{"compound": "LiPtIn2", "space_group": "Fm-3m", "method": "HSE06", "remark": "without LO-TO splitting", "top optical phonon [cm-1]": 311}
{"compound": "dicopper tin trisulfide", "space_group": "Cc", "system": "at 9 GPa", "method": "GGA-PBEsol", "remark": "without LO-TO splitting", "top optical phonon [cm-1]": 394}
{"compound": "Pb3SeTe2", "space_group": "Immm", "system": "on the lattice of Ba3SeTe2", "method": "GGA-PBEsol", "remark": "without LO-TO splitting", "top optical phonon [cm-1]": 77}
{"compound": "Ge4S3SeTe4", "space_group": "P3m1", "method": "rVV10", "remark": "without LO-TO splitting", "top optical phonon [cm-1]": 326}
{"compound": "ZrRuAg2", "space_group": "I4/mmm", "method": "GGA-PBEsol", "remark": "without LO-TO splitting", "top optical phonon [cm-1]": 209}
{"compound": "Ni7Cu", "space_group": "Fm-3m", "method": "r²SCAN", "remark": "without LO-TO splitting", "top optical phonon [cm-1]": 307}
{"compound": "TiAl2", "space_group": "Cmmm", "system": "-3% biaxial strain in the (100) plane, other dimensions held", "method": "GGA-PBEsol", "remark": "without LO-TO splitting", "top optical phonon [cm-1]": 397}
{"compound": "BaTaNbO6", "space_group": "Cm", "system": "+1.5% uniaxial strain along [001]", "method": "GGA-PBEsol", "remark": "without LO-TO splitting", "top optical phonon [cm-1]": 832}
{"compound": "W2GaC", "space_group": "R3m", "system": "+1.2% biaxial strain in the (0001) plane", "method": "r²SCAN", "remark": "without LO-TO splitting", "top optical phonon [cm-1]": 653}
{"compound": "Y2C electride", "space_group": "R-3m", "system": "+1.6% biaxial strain in the (0001) plane, other dimensions held", "method": "HSE12s", "remark": "without LO-TO splitting", "top optical phonon [cm-1]": 384}
{"compound": "TlInZnSiTe4", "space_group": "I222", "method": "HSE06", "remark": "without LO-TO splitting", "top optical phonon [cm-1]": 357}
{"compound": "Zr2PdSb3", "space_group": "P-4m2", "system": "+3% biaxial strain in the (001) plane, other dimensions held", "method": "GGA-PBEsol", "remark": "without LO-TO splitting", "top optical phonon [cm-1]": 176}